r2SCAN+D3(BJ) predicts that AlKSTe (No. 24) (remark: doubtful: it includes the strain energy of another functional's geometry) has a formation enthalpy of -1.2 eV atom⁻¹.
hybrid DFT (HSE06) gives an AlSiCN(11-20) slab (No. 156) (6.2 Å thick) a computed bandgap of 3.1 eV.
DFT (PBEsol) gives a SnTe2(0001) slab (No. 164) (5.7 Å thick) (remark: doubtful: the gap is so narrow that the bands may be crossed or inverted) a computed direct gap Eg,dir of 0.382 eV.
DFT (r2SCAN) predicts that a substitutional manganese impurity at the cobalt site (site 1 of 3) in Cu4NiCo3 (No. 156) (8.33% Mn-doped) has a unit-cell parameter a of 2.486 Å, a c-axis length of 16.78 Å, an avg. dopant–NN distance (12 neighbors) of 2.511 Å and a ΔV_atom/V_atom of 0.436 %.